First-principles data

compound	symmetry	system	functional	site-averaged isomer shift δ$_{IS}$ (CaSnO$_3$ or SnO$_2$ reference) [mm/s]
Li$_6$O$_{11}$Sn$_4$	P$\bar{1}$, triclinic	Sn-119 Mossbauer data	r2SCAN	0.19
CuGa$_3$Sn$_4$Sr$_2$	P$\bar{4}$m2, tetragonal	Sn-119 Mossbauer data	r2SCAN	2.13
Ca$_2$Ni$_4$Sn$_3$Zn	P$\bar{4}$m2, tetragonal	Sn-119 Mossbauer data	r2SCAN	1.74
GdNi$_2$Sn$_2$	P4/nmm, tetragonal	Sn-119 Mossbauer data	r2SCAN	1.63
Pt$_3$RhSn$_2$	Pmc2$_1$, orthorhombic	Sn-119 Mossbauer data	r2SCAN	1.36
Sr2Cu3AgSn4	P-4m2	119Sn Mössbauer spectrum	r2SCAN	1.97
Co$_2$Sn$_2$Y	P2$_1$/m, monoclinic	Sn-119 Mossbauer data	r2SCAN	1.65
Ca$_6$Ni$_2$Sn	Immm, orthorhombic	Sn-119 Mossbauer data	r2SCAN	1.91
Co$_3$Li$_4$O$_{16}$Sb$_2$Sn$_3$	Cm, monoclinic	Sn-119 Mossbauer data	r2SCAN	0.29
GaLa$_2$Ni$_3$Sn$_4$	P$\bar{4}$m2, tetragonal	Sn-119 Mossbauer data	r2SCAN	1.73
Cd$_2$O$_8$Sn$_3$	C2/m, monoclinic	Sn-119 Mossbauer data	r2SCAN	0.23
MgPd2Sn2	Pmmn	119Sn Mössbauer spectrum	r2SCAN	1.85
Dy$_2$NiSn$_6$	Cmmm, orthorhombic	Sn-119 Mossbauer data	r2SCAN	2.06
Br$_6$LiNaSn$_2$	R3, rhombohedral	Sn-119 Mossbauer data	r2SCAN+rVV10	4.03
Ca2Ni3Sn2	Pmma	119Sn Mössbauer spectrum	r2SCAN	1.69
In$_4$Sn$_3$	P2$_1$/m, monoclinic	Sn-119 Mossbauer data	r2SCAN	2.52
La2Pd3AuSn4	P-4m2	119Sn Mössbauer spectrum	r2SCAN	1.74
MgSn$_4$Sr$_2$Zn$_3$	P$\bar{4}$m2, tetragonal	Sn-119 Mossbauer data	r2SCAN	2.02
YIn2Sn2	Cmcm	119Sn Mössbauer spectrum	r2SCAN	2.31
Pd$_4$RhSn$_3$Sr$_2$	P$\bar{4}$m2, tetragonal	Sn-119 Mossbauer data	r2SCAN	1.82
SrNiSn2	Cmcm	119Sn Mössbauer spectrum	r2SCAN	1.91
AgSn2GeSe4	P2/m	Mössbauer signal from 119Sn nuclei	r2SCAN	3.30
Ga$_3$MgSn$_4$Sr$_2$	P$\bar{4}$m2, tetragonal	Sn-119 Mossbauer data	r2SCAN	2.14
Ba$_3$Sn$_5$	Cmcm, orthorhombic	Sn-119 Mossbauer data	r2SCAN	2.25